Calculated properties

bare Mo(110), reaction [C4H7O]* + Ru(tmm)(CO)3 → [C4H7O]Ru(tmm)(CO)2* + CO (Ru(tmm)(CO)3 = tricarbonyl(trimethylenemethane)ruthenium) at a full inhibitor layer of butanal (bound by butanal → C4H7O* + ½ H2; 5.9 per nm²), less one molecule per cell,, 1.54 nm² cell, gas at 10 Pa
functional: transition-state theory on optB88-vdW//r2SCAN+rVV10
remark: not checked against measurements; from a constrained structure, not a true saddle; with estimated vibrations
log10 of the rate constant from the adsorbed state in s⁻¹ at 250 °C: -12.9

beta-N<sub>4</sub>Si<sub>3</sub> in P6<sub>3</sub>/m, #176, substitutional Se on the N site (Se<sub>N</sub>), N 2c site on the threefold axis, +1 charge state, free-carrier scattering neglected, directionally averaged
functional: r2SCAN + T-matrix and Boltzmann transport
remark: this method missed its lab check on dopants that give free carriers; the defect's scattering is probably a little low; this method makes the pure crystal's conductivity far too high
κ<sub>L</sub> at 300 K with 1 × 10¹⁷ defects/cm³: 204 W m-1 K-1
phonon thermal conductivity at 300 K and a defect density of 1 × 10¹⁸ cm⁻³: 198 W m-1 K-1
lattice thermal conductivity κ<sub>l</sub> (300 K, 1e19 defects/cm³): 163 W m-1 K-1
phononic thermal conductivity at 300 K with 1 × 10²⁰ defects per cubic centimeter: 86.4 W m-1 K-1
phonon thermal conductivity at 300 K and a defect density of 1 × 10²¹ cm⁻³: 30.8 W m-1 K-1

molecule of O<sub>2</sub> occupying an interstice in an amorphous oxide of Ga and Zn in the atomic ratio 1:2, site bordering a void, geometry at charge 0: spin-triplet O<sub>2</sub>, both O atoms without metal bonds
functional: r2SCAN
remark: a learned potential made the glass; not checked against measurements, and a related check on crystals missed; one site in one model; includes a lasting rearrangement of the glass
charge-state transition level (-1/0) under the CBM: 0.26 eV
charge-state transition level (-2/-1) under the CBM: 0.45 eV

adlayer of Me-amd on Ni-terminated δ-Ni2Si(100) (axes b < a < c), 1.57 nm² cell, Me-amd: N,N'-dimethylacetamidinate
functional: r2SCAN+rVV10//rev-vdW-DF2
remark: not checked against measurements; the surface itself rearranges; a forced packing, past saturation
ΔE<sub>f</sub> per adsorbate at θ = 4.5 nm⁻² (ref. CH<sub>4</sub>(g), NH<sub>3</sub>(g), H<sub>2</sub>(g)): 4.43 eV
ΔE<sub>f</sub> per adsorbate at θ = 5.1 nm⁻² (ref. CH<sub>4</sub>(g), NH<sub>3</sub>(g), H<sub>2</sub>(g)): 5.16 eV

clean Pt(111) compared with amorphous SiO<sub>2</sub> with an OH density of 4.1 nm⁻², initial uptake of tetrakis(ethylmethylamido)hafnium with no inhibitor, under 10 Pa of precursor
functional: transition-state theory on optB88-vdW//r2SCAN+rVV10 (no better than guessing on published processes)
remark: r2SCAN+rVV10 missed its lab check on sticking probabilities; first steps on ideal surfaces, not a film's selectivity; one patch of a glass that a learned potential made; the slab has a lower form; this approach missed its lab check on selectivity; uptake on Pt(111) may be too high; uptake on SiO2 may be too high
log10 of the relative uptake rate on Pt(111) versus SiO<sub>2</sub> at 150 °C: 0.0
log10 of the relative uptake rate on Pt(111) versus SiO<sub>2</sub> at 250 °C: 0.0
log10 of the relative uptake rate on Pt(111) versus SiO<sub>2</sub> at 350 °C: 0.0

hydroxylated α-Al<sub>2</sub>O<sub>3</sub>(0001) surface with 15.3 bridging OH groups per nm², C atom (in C2H6In; bonded to 3 H and In; one of 2 alike) of the adsorbed product of the step O-H* + InMe3 → O-InMe2* + CH4, adsorbed at an areal density of 0.73/nm²
functional: PBEsol ΔSCF on r2SCAN+rVV10 geometries
remark: not checked against measurements; the product may have lower forms
C 1s binding energy shift with respect to C bound to 3 H and one In in gaseous trimethylindium: -1.20 eV

Si-I, Al-vacancy complex (Al<sub>Si</sub>–v<sub>Si</sub>), total magnetic moment 1 μB for q = 0 and 2 μB for q = -1
functional: HSE06 + one-dimensional multiphonon theory
remark: the spin is unsure; other routes probably dominate; such values missed their lab check badly, and real capture can be far faster
direct non-radiative multiphonon capture cross-section for electrons at 300 K, defect initially in charge state 0: 2.1e-23 cm²
direct non-radiative multiphonon capture cross-section for electrons at 450 K, defect initially in charge state 0: 4.1e-21 cm²
direct multiphonon electron capture coefficient at 300 K for the defect in charge state 0: 4.4e-16 cm³/s
apparent activation energy for thermally activated electron capture, from σ<sub>n</sub>(T) near 300 K, capture at charge 0: 0.37 eV

bilayer of WSSe (Se-W-S from the bottom) on MoSSe (Se-Mo-S from the bottom) in AbA BaB stacking, atomic planes listed from the bottom, A/B/C for anions, layers strained to share one in-plane unit cell
functional: HSE06 on r2SCAN+rVV10 geometries
remark: not checked against measurements
calculated VBM–CBM gap: 1.1 eV

R-type WS<sub>2</sub> homobilayer switching from AbA BcB to AbA CaC stacking by interlayer sliding, with -4% biaxial strain applied, stacking notation starts at the bottom, capitals mark anions
functional: r2SCAN+rVV10
remark: this method missed its lab check
shear DW width (FK model): 5.29 nm

conversion of HF and Si(NH<sub>2</sub>)<sub>3</sub>(SiH<sub>3</sub>) to SiF(NH<sub>2</sub>)<sub>3</sub> and SiH<sub>4</sub> in an aqueous medium, undissociated species, c = 1 mol/L, pure H2O as implicit solvent only
functional: r2SCAN-D4/SMD//B3LYP-D4
remark: checked against only a few measurements; the continuum hydrates HF too weakly
ΔG of reaction (25 °C): -168.6 kJ/mol

O<sub>6</sub>Pb<sub>2</sub>TiZr in R3m, #160, substitutional Si on the O site (Si<sub>O</sub>), at the 9b position surrounded by 1 Ti and 1 Zr atoms at 2.05 Å on average, optimal growth conditions for incorporation there, with Si and O chemical potentials of -4.39 and -2.49 eV referenced to the pure elements
functional: r2SCAN with HSE06 band edges
remark: not checked against measurements
E<sub>f</sub>(q = +4, E<sub>F</sub> = E<sub>VBM</sub>): -1.98 eV
E<sub>f</sub>(q = +3, E<sub>F</sub> = E<sub>VBM</sub>): 1.11 eV
E<sub>f</sub>(q = +2, E<sub>F</sub> = E<sub>VBM</sub>): 3.67 eV
E<sub>f</sub>(q = +1, E<sub>F</sub> = E<sub>VBM</sub>): 7.29 eV
E<sub>f</sub>(q = 0, E<sub>F</sub> = E<sub>VBM</sub>): 9.98 eV
E<sub>f</sub>(q = -1, E<sub>F</sub> = E<sub>VBM</sub>): 13.17 eV

Cl-substituted AlN(0001) (6.0 NH<sub>2</sub> replaced per nm², top Al initially 75% NH<sub>2</sub>-capped and 25% NH<sub>3</sub>-capped), reaction NH2(surface) + HCl(g) → Cl(surface) + NH3(g), surface area of 1.00 nm² per cell
functional: RPBE//r2SCAN+rVV10
remark: not checked against measurements; a rebuilt layer, which a real surface needn't reach; the polar slab has an unscreened field
ΔE<sub>r</sub> averaged over coverage from 0 to this value: -0.92 eV
mean differential reaction energy over the coverage step from 3.0 per nm² to this coverage: -0.90 eV

YF<sub>3</sub>(010) surface, reaction Y(OCH3)2* + F* + Si(CH3)3(OCH3)(g) → Y(OCH3)3* + SiF(CH3)3(g) at a top Y atom (originally bonded to 8 F), surface area of 1.66 nm² per cell
functional: r2SCAN+rVV10
remark: not checked against measurements; a state may be metastable
reaction energy of the ligand's uptake: 0.34 eV

H<sub>2</sub>F<sub>3</sub>⁻-induced rupture of the Si–O linkage of Si(OH)<sub>3</sub>-OH in aqueous medium, 3 extra explicit H2O, [etchant] = 1 M, associative pathway
functional: r2SCAN-D4/SMD//B3LYP-D4
remark: this method missed its lab check
Gibbs free energy of activation ΔG‡ at 25 °C for the greatest climb from the reactants or any previously reached minimum: 46.6 kJ/mol
decadic logarithm of the Eyring–Polanyi rate per bond in s⁻¹ at 25 °C with etchant at 1 mol dm⁻³: 4.6

Ru in P6<sub>3</sub>/mmc, #194, surface step with line direction [0001] on the (10-10) plane, average over 11-fold coordinated Ru atoms (cutoff 3.15 Å) on the unreconstructed (3-1-20) vicinal surface, monolayer-high steps, 6.7 Å wide terraces with closely spaced top two planes, PBEsol minimum-energy edge termination with 7-fold coordinated Ru as its least coordinated atom
functional: PBEsol
outward displacement from the bulk position normal to the vicinal surface: 0.00 Å
mean bond strain with respect to the bulk crystal: -0.5 %
occupied d-band center relative to the Fermi level: -3.21 eV

gaseous Ir(OH), name: hydroxoiridium
functional: ωB97M-V//ωB97X-D3(BJ)
remark: not a one-electron transition, so may not be a spectrum's first strong band
Ir 5d character of the orbital vacated on vertical ionization: 100 %
root-mean-square (RMS) radius of the orbital from which the electron is removed in vertical ionization: 1.0 Å